DFT results

Crystal & Case & Functional & Remark & E$_{FS}$ relative to neutral DB + NH$_3$(g) [eV] \\
\hline
near-interface Si dangling bond with three O back-bonds at SiO$_2$/Si(001) & 3.1 Å into the amorphous SiO2 from interface 1, total charge 0, reaction: Si• + NH3 → Si-NH2 + H & LC-ωPBE & one path at one site in one model; the bonds that change differ from those named; the products have a lower arrangement; not checked against measurements & -0.25 \\